DD-PBE0 gives O vacancy in amorphous Ga–Zn–O with a cation ratio Ga:Zn of 2:1 (simulation cell of 168 atoms, sample ID 6) (remark: a learned potential made the glass; not checked against measurements; corrected for the glass's own relaxation) a thermodynamic (+2/0) level measured downwards from the conduction band minimum, with the site optimized separately for each charge state of 1.18 eV.
HISS gives O interstitial defect in a low-density amorphous InGaZnO4 network (4.75 g cm⁻³) (site forming a peroxide in charge state 0, one O bonded to Ga (1.89 Å) and In (2.15 Å), the other to Zn (2.05 Å) and In (2.22 Å)) (remark: a learned potential made the glass; not checked against measurements, and a related check on crystals missed; one site in one model; includes a lasting rearrangement of the glass) a (2−/0) thermodynamic transition level below the conduction band edge of 1.57 eV and a (2−/0) thermodynamic transition level above the valence band edge of 1.89 eV.
DD-PBE0 gives fluorine substituting for oxygen in amorphous indium gallium zinc oxide (In:Ga:Zn = 4:2:3) (O site with d(O–Ga) = 1.80 Å, d(O–Zn) = 1.89 Å, d(O–In) = 2.14 Å in the defect-free cell) (remark: a learned potential made the glass; not checked against measurements; one site in one model; the ion has left its site, so it's more like an interstitial near a neutral vacancy) a (1−/1+) thermodynamic transition level below the conduction band edge of -0.31 eV.
HSE06 (relaxed in HSE06) predicts that substitutional F on the O site in amorphous In-Ga-O (In:Ga = 1:2) (parent site O, CN = 3: Ga (1.78 Å), In (2.05 Å), In (2.12 Å)) (remark: a learned potential made the glass; not checked against measurements; one site in one model; includes a lasting rearrangement of the glass) has a (1−/1+) thermodynamic transition level below the conduction band edge of -0.25 eV.
HSE06 hybrid DFT predicts that the nitrogen-on-oxygen substitutional defect in Ga2O3 (amorphous) (at the oxygen site whose three bonds to gallium measured 1.85, 1.85 and 1.96 Å before defect formation) (remark: a learned potential made the glass; not checked against measurements, and a related check on crystals missed; the RPA puts such levels lower in energy; one site in one model) has a (1−/1+) thermodynamic transition level below the conduction band edge of 1.37 eV.
HSE06 hybrid DFT gives substitutional Cl on the O site in amorphous In-Zn-O (In:Zn = 1:1) (at the oxygen site whose three bonds to indium measured 2.08, 2.12 and 2.15 Å before defect formation) (remark: a learned potential made the glass; not checked against measurements; one site in one model; may include the glass's own relaxation; includes a lasting rearrangement of the glass) a (1−/1+) thermodynamic transition level below the conduction band edge of -0.57 eV.
r2SCAN meta-GGA predicts that substitutional Cl on the O site in amorphous Ga-Zn-O (Ga:Zn = 1:5) (O site, original bond lengths 1.84 Å (Ga) and 1.96, 2.06, 2.15 Å (Zn)) (remark: a learned potential made the glass; not checked against measurements; one site in one model; the ion has left its site, so it's more like an interstitial near a neutral vacancy) has a (1−/1+) thermodynamic transition level below the conduction band edge of -0.21 eV.
DD-PBE0 gives hydrogen interstitial (H_i) in a-In-Ga-Zn-O with In:Ga:Zn = 1:3:6 (simulation cell of 154 atoms, sample ID 1) (remark: a learned potential made the glass; not checked against measurements) a (+1/-1) CTL below the CBM (minimum-energy site for each charge, hydridic H only at -1) of 0.09 eV and a thermodynamic (+1/-1) level measured downwards from the conduction band minimum, with the site optimized separately for each charge state of 0.22 eV.